Simulation summary

BiSbTe$_3$ in R3m / PBEsol+D3 / frequency of the lowest Γ-point optical mode (negative values denote imaginary frequencies) 49.13 cm^-1
SnGeO2 in P4/nmm / LDA / frequency of the lowest Γ-point optical mode (negative values denote imaginary frequencies) 51.56 cm^-1
ZrSc$_2$BaO$_6$ in I-42m / SevenNet-l3i5 (machine-learned potential) / frequency of the lowest Γ-point optical mode (negative values denote imaginary frequencies) -233.7 cm^-1
NbZrSrLiO$_6$ in F-43m / optB88-vdW / frequency of the lowest Γ-point optical mode (negative values denote imaginary frequencies) -215.9 cm^-1
3R graphite (carbon), +2% biaxial strain in the (0001) plane, other dimensions held / LDA / frequency of the lowest Γ-point optical mode (negative values denote imaginary frequencies) 880.5 cm^-1
ordered Mg$_{0.5}$Zn$_{0.5}$O in P4/mmm, +2% uniaxial strain along [100], other dimensions held / PET-OMAD-S (machine-learned potential) / frequency of the lowest Γ-point optical mode (negative values denote imaginary frequencies) 175.0 cm^-1
ordered In$_{0.75}$Ga$_{0.25}$Te$_{0.5}$Se$_{0.5}$ in P3m1, -1.5% uniaxial strain along [1-100] / PBE+D3(BJ) / frequency of the lowest Γ-point optical mode (negative values denote imaginary frequencies) 18.02 cm^-1
IrPdGe in P-62m / SevenNet-l3i5 (machine-learned potential) / frequency of the lowest Γ-point optical mode (negative values denote imaginary frequencies) 59.30 cm^-1
CdTeMoO6 in P-421m, +1% biaxial strain in the (001) plane / PBE+D3(BJ) / frequency of the lowest Γ-point optical mode (negative values denote imaginary frequencies) 46.63 cm^-1
tungsten trisulfide in Pm-3m, -2.4% biaxial strain in the (111) plane / PET-OMAD-S (machine-learned potential) / frequency of the lowest Γ-point optical mode (negative values denote imaginary frequencies) 51.01 cm^-1
ordered W$_{0.5}$Mo$_{0.5}$S$_2$, nanosheet, +1% biaxial strain in its plane / GGA-PBE / frequency of the lowest Γ-point optical mode (negative values denote imaginary frequencies) 138.2 cm^-1
ZnMgAsI in P3m1 / PBE+D3(BJ) / frequency of the lowest Γ-point optical mode (negative values denote imaginary frequencies) 29.07 cm^-1
Li3Bi in P63/mmc / PET-OMat-S (machine-learned potential) / frequency of the lowest Γ-point optical mode (negative values denote imaginary frequencies) 37.45 cm^-1
ordered Ta$_{0.75}$Nb$_{0.25}$Co$_2$ in P3m1 / PET-OMat-S (machine-learned potential) / frequency of the lowest Γ-point optical mode (negative values denote imaginary frequencies) 43.92 cm^-1
MgCdZn2Se4 in Pm / PET-OMAD-S+D3(BJ) (machine-learned potential) / frequency of the lowest Γ-point optical mode (negative values denote imaginary frequencies) 32.68 cm^-1
InBSb2 in P-4m2, +2% biaxial strain in the (001) plane / PET-OMAD-S (machine-learned potential) / frequency of the lowest Γ-point optical mode (negative values denote imaginary frequencies) 63.28 cm^-1